DFT results

HSE06 gives BiCdSbTe in R3m, #160 a theoretical direct band gap of 0.790 eV and a directional harmonic mean hole mass ⟨1/m_h*⟩⁻¹ of 0.205 mₑ.
r2SCAN+rVV10 predicts that Tl2PbCl6 in P-3m1 (remark: doubtful: it relaxed to a cell whose proportions differ from the given one's by over 8%) has a theoretical direct band gap of 1.385 eV.
HSE06 gives BaPO3 in C2/m a theoretical direct band gap of 2.784 eV.
r2SCAN+rVV10 predicts that Cs4Li4PoTe3 in I4mm, #107 has a theoretical direct band gap of 2.538 eV.